Calculated properties

GaZnSr (Imm2, #44) | DFT-r2SCAN | unit-cell parameter a 4.628 Å | b lattice parameter 7.664 Å | length of lattice vector c 7.955 Å | mass per unit volume 5.244 g cm⁻³ | mean nearest-neighbor separation 2.850 Å